We ran rev-vdW-DF2 on CaHfAs<sub>2</sub> (No. 166) (-0.5% isotropic strain within the (0001) plane) and found that its mean density of states in a window of roughly ±0.2 eV centred on E<sub>F</sub> is 0.142 states/eV per atom, its strain energy per atom is 0.471 meV per atom and its average in-plane normal stress (+ tensile, − compressive) is -0.690 GPa.
When FeNiB (No. 46) is calculated with PET-OMat-S (machine-learned potential), the average volume per atom is 8.9 Å³ per atom.